Simulation summary

When gaseous Cr(CO)5(PF3)⁻ (doublet, anion of: pentacarbonyl(trifluorophosphine)chromium) is calculated with ωB97X-D3(BJ), the Hirshfeld charge of the chromium atom is 0.13 e, the least positive Hirshfeld partial charge among the CO ligands is -0.19 e, the Hirshfeld charge of the most positive CO ligand is -0.12 e, the PF3 Hirshfeld charge is -0.47 e, the Cr Hirshfeld spin population is 0.10 and the lowest Hirshfeld spin population among the carbonyl ligands is 0.00. When gaseous CrCp(CO)(NO)⁺ (doublet, cation of: carbonyl(cyclopentadienyl)(nitrosyl)chromium) is calculated with ωB97X-D3(BJ) (remark: a ground state's spin is unsure), the Hirshfeld charge of the chromium atom is 0.56 e, the total Hirshfeld charge of the cyclopentadienyl group is 0.29 e, the q$_{Hirshfeld}$(CO) is 0.20 e, the q$_{Hirshfeld}$(NO) is -0.05 e, the Cr Hirshfeld spin population is 2.03 and the sum of Hirshfeld atomic spin populations over the Cp ligand is -0.03.